Computed values

Compound & System & Method & Remark & Shortest bond length Al-Ni [Å] & Longest bond length Al-Ni [Å] & Shortest bond length Al-Al [Å] & Longest bond length Al-Al [Å] & Bond length Al-Se (to the adsorbate) [Å] \\
\hline
bare NiAl(110) & surface Al atom (bonded to 6 Ni and 4 Al, and to Se of the adsorbate; level with the adsorbate-free surface's top heavy atom; one of 2 alike) beside reacted H2Se (split into Se (on Al and Ni) and 2 × H (on Ni)), coverage 1.08 per nm² & r2SCAN+rVV10 & other products may be lower & 2.46 & 2.64 & 2.87 & 2.96 & 2.54 \\